Simulation summary

Formula & Space group & Case & Method & Remark & Result \\
\hline
clean, distorted cubic TaN(100) surface & - & surface Ta atom (bonded to 5 N, and to Cl and Zr of the adsorbate; 0.5 Å below the adsorbate-free surface's top heavy atom; one of 2 alike) beside intact adsorbed ZrCl4, coverage 0.65 per nm² & PBEsol ΔSCF on r²SCAN+rVV10 geometries & its lab check passed, but had no case like this; the thin slab distorts; the surface is metastable, as it has a lower form; the slab is probably too thin, so it may be 0.4 eV off & Ta 4f7/2 binding energy shift relative to the substrate peak -0.20 eV \\
amorphous InGaZnO4 of low density (5.53 g/cm³) & - & O atom (of those within 4 Å) whose 1s level changes most at an O vacancy holding one H (charge -1; with two electrons trapped on metals) & r²SCAN ΔSCF & not checked against measurements; a learned potential made the glass; without the cell's charged background, about 0.2 eV higher per unit of positive charge; some sites may ionize in a larger cell; some sites aren't minima in HSE06; some sites include a lasting rearrangement of the glass; most sites are probably less stable than at charge +1 & O 1s BE shift vs. the defect-free film's O mean (average of 29 sites) -0.30 eV; lowest O 1s core-level shift among 29 sites, relative to the mean O 1s binding energy of the defect-free film -1.27 eV; maximum ΔEB(O 1s) over 29 sites, referenced to the mean for O in the defect-free film 0.91 eV; site-averaged oxygen 1s core-electron binding energy shift (ΔCEBE) for the 3 sites bonded to 2 indium and 2 zinc atoms, relative to the oxygen mean in the defect-free film -0.53 eV \\
bare tetragonal SrTiO3(001), TiO2-ended & - & ordered monolayer of the sulfonic acid C18H38O3S (R-SO3H → RSO3* + H*, R = octadecyl, H* on a surface anion), 3.3 molecules per nm², 1 per cell & rev-vdW-DF2 & this kind of calculation missed its lab check; such tilts were far too large & angle between the chain axis and the surface normal 55 deg \\
clean MgO(100) & - & ordered monolayer of the amine C4H11N (R-NH2 → RNH2*, R = butyl) & optB88-vdW on rev-vdW-DF2 geometries & not checked against measurements; a small difference, which magnifies errors & reaction energy per additional molecule as coverage goes from 3.25 to 3.79 nm⁻² (negative if favourable) -0.4 eV; reaction energy per additional molecule as coverage goes from 3.79 to 4.55 nm⁻² (negative if favourable) -1.3 eV \\
SiCl4 adsorbed on Si-terminated PtSi(011) (b < a < c) precovered with 5.1 Cl nm⁻² & - & 1.58 nm² cell & r²SCAN+rVV10//rev-vdW-DF2 & the same calculation in rev-vdW-DF2 missed its lab check on clean surfaces & adsorption energy ΔE_ads (exothermic negative) -0.29 eV; E_ads − E_ads(clean surface), positive if weaker 0.14 eV \\
rutile titanium(IV) oxide & - & substitutional Ir on the Ti site, net spin 3 μB at charge +2 and 2 μB at charge +1 & HSE06 + one-dimensional multiphonon theory & depends on the cell's size; from an extrapolated curve; other routes probably dominate; such values missed their lab check badly, and real capture can be far faster & direct multiphonon electron capture cross-section at 300 K, charge state +2 1.8e-21 cm²; direct multiphonon electron capture cross-section at 150 K, charge state +2 6.4e-22 cm²; direct multiphonon electron capture cross-section at 450 K, charge state +2 7.7e-21 cm²; direct multiphonon rate coefficient for electron capture at T = 300 K into the defect with initial charge q = +2 2.2e-14 cm³/s; Ea of the electron capture cross section around 300 K, defect initially in charge state +2 0.07 eV \\
anatase polymorph of TiO2 with 1 Be and 1 W incorporated substitutionally at Ti sites for every 16 formula units & - & lowest arrangement found, stress-free, space group P1, the ideal anatase cell's axes a ≤ b & r²SCAN+rVV10 & not checked against measurements; the cell is polar, so this may be a frozen ferroelectric's response; includes local shifts around the defects & polarization estimated from nominal ionic charges 6.4 μC/cm² \\
MoSe2 (2H polytype, P63/mmc) containing 6.7×10²⁰ Sb atoms per cm³ on 2.08% of its Se lattice sites & - & bulk layered crystal, periodic array of neutral dopants, at the undoped r2SCAN+rVV10 lattice & r²SCAN+rVV10 & not checked against measurements; rough, as the carriers share unlike valleys & mean stress-free linear lattice strain 0.033 %; eigenstrain along the c axis -0.404 %; fractional change in lattice spacing normal to c if the supercell were relaxed 0.252 %; lattice strain Δa/a0 normalised by the number of dopant atoms per unit volume 0.49 Å3; calculated bandgap shift caused solely by the dopants' lattice strain -0.024 eV \\
OH-terminated β-Ga2O3(010) with 5.8 terminal and 5.8 bridging hydroxyls per nm² & - & O atom (in C2H3O2; bonded to C, and to Ga of the surface; one of 2 alike) of the adsorbed product of the step OH* + AcOH → OAc* + H2O, coverage 0.73 per nm² & HSE06 ΔSCF on r²SCAN+rVV10 geometries & not checked against measurements; the product may have lower forms & O 1s XPS chemical shift referenced to the O atom bonded to C in the free AcOH molecule -1.15 eV \\
MgZn3Se4 & P-43m & In on Zn's site, an ordered alloy & HSE06 hybrid DFT & - & r_min(In–Se), charge state q = +1 2.60 Å; In off-site displacement, q = +1 0.00 Å \\
amorphous InGaO_x (In/Ga = 3/1) & - & O atom (bonded to 2 In and 2 Ga; 3.77 Å from the defect) at interstitial H (charge -1; as a hydroxyl; nearest metals Ga at 2.3 Å, In at 2.4 Å, Ga at 2.6 Å, In at 2.6 Å and In at 3.4 Å) & r2SCAN meta-GGA & such values missed their lab check; a learned potential made the glass; it may ionize in a larger cell; metals trap two of the electrons, and in HSE06 such forms are almost never as stable as charge +1 & ¹⁷O quadrupolar coupling constant C_Q 3.22 MHz; η (EFG) 0.25 \\
surface reaction SiH2CH3* → CH3* + SiH2* on tetragonal MoSi2(110) (Mo/Si termination) & - & - & r²SCAN+rVV10//rev-vdW-DF2 & the same calculation in rev-vdW-DF2 missed its lab check & forward activation barrier from the adsorbed reactant 1.13 eV \\